Computed values

Crystal, Case, Theory, Remark, Result
monoclinic HfO2, "vacancy–C defect pair (V_{O}–C_{O}), at O sites with 4 Hf neighbors (average 2.20 Å) and 4 Hf neighbors (average 2.20 Å), spin moment 1 μB in the -1 charge state and 0 μB in the -2 charge state, with the -1 charge state in a metastable structure", HSE06 + one-dimensional multiphonon theory, "such values missed their lab check badly, and real capture can be far faster", direct multiphonon capture cross-section at 300 K (electron capture at charge -1) 2.7e-17 cm²; direct multiphonon capture cross-section at 150 K (electron capture at charge -1) 4.4e-18 cm²; direct multiphonon capture cross-section at 450 K (electron capture at charge -1) 6.9e-17 cm²; direct multiphonon capture coefficient at 300 K (electron capture at charge -1) 2.5e-10 cm³/s; activation energy of the capture cross-section near 300 K (electron capture at charge -1) 0.06 eV
α-cristobalite SiO2(101) with 4.9 single silanols per nm², "reaction O-GaMe2* + MeNH2 → O-GaMe(NHMe)* + CH4 (co-reactant's ligand exchange; following O-H* + GaMe3 → O-GaMe2* + CH4; the grafted Ga is bonded to one O and one OH of the surface), 1.63 nm² cell", r2SCAN+rVV10, -, "highest occupied level of the slab (before the step, relative to vacuum) -6.75 eV; lowest unoccupied level of the slab (before the step, relative to vacuum) -1.49 eV; change in the cell's outward dipole (at the transition state, from the surface before the step) 0.68 e Å"
reaction [Mn(H2O)6]³⁺ + C5H7O2⁻ ⇌ [Mn(C5H7O2)(H2O)4]²⁺ + 2 H2O in aqueous solution, "ligand, in any protonation state: acetylacetonate", PBE0-D3(BJ)/SMD//B3LYP-D4 with 12 explicit outer waters, the same calculation in ωB97M-V/SMD missed its lab check; the method's mean absolute error on like measurements is 3.3 log units, log10 of the binding constant at 25 °C 18.3
hafnon (HfSiO4), substitutional Au impurity at the Hf site (Au_{Hf}), HSE06, -, "distance from the Au atom to its nearest neighbour, O (charge 0) 2.00 Å; displacement of the Au atom from the lattice site (charge 0) 0.35 Å; distance from the Au atom to its nearest neighbour, O (charge -1) 2.02 Å; displacement of the Au atom from the lattice site (charge -1) 0.09 Å; distance from the Au atom to its nearest neighbour, O (charge -2) 2.17 Å; displacement of the Au atom from the lattice site (charge -2) 0.00 Å"
"SiF4* → SiF3* + F* on Cl-precovered, Si-terminated NbSi2(10-12) (5.2 Cl/nm²)", in-plane cell area 1.53 nm², rev-vdW-DF2, this method missed its lab check on clean surfaces' barriers, "activation barrier from the adsorbed reactant 1.14 eV; reverse activation barrier from the separately adsorbed products 1.40 eV; energy of the transition state relative to the gas-phase reactant 0.90 eV; energy of the transition state less that on the clean surface, both relative to the gas 0.48 eV"
"WSe2 (2H polytype, P63/mmc) containing 6.7×10²⁰ Ru atoms per cm³ on 4.17% of its W lattice sites", "bulk layered material, dopants in the neutral charge state, periodically repeated, pristine-host r2SCAN+rVV10 cell, C2v (mm2) point symmetry at the dopant site, without SOC", HSE06 on r2SCAN+rVV10 geometries, not checked against measurements, calculated band gap of the undoped host 1.497 eV
"single silver adatom at the B-type step edge, with its triangular microfacet, on osmium (0001)", -, transition-state theory on RPBE with r2SCAN+rVV10's prefactor, the same calculation in r2SCAN+rVV10 missed its lab check on barriers, rate per path of descending the step by a hop (25 °C) 1.4e+06 s⁻¹; rate per path of descending the step by a hop (100 °C) 2.2e+07 s⁻¹; rate per path of descending the step by a hop (250 °C) 5e+08 s⁻¹; rate per path of descending the step by a hop (400 °C) 2.8e+09 s⁻¹
N-on-O substitution near the SiO2/polar Al0.25Ga0.75N interfaces, "amorphous SiO2 on Al0.25Ga0.75N(0001) (metal polarity), interface 1, 2.2 Å into the SiO2, Si coordination 2", HISS, one site in one model; includes a wider rearrangement of the stack; the same calculation in HSE06 missed its lab check, effective correlation energy U (charge +1) 0.41 eV; effective correlation energy U (charge 0) 0.39 eV; effective correlation energy U (charge -1) 3.56 eV